According to r²SCAN, CdGeO5Si in C2/c, #15 has a mean nearest-neighbour (NN) distance of cadmium for a coordination number of 7 of 2.371 Å.

At the r2SCAN+D3(BJ) level, CaCd3F4Cl4 in Pm shows a mean nearest-neighbour (NN) distance of cadmium for a coordination number of 7 of 2.476 Å and a mean nearest-neighbour (NN) distance of calcium for a coordination number of 7 of 2.492 Å.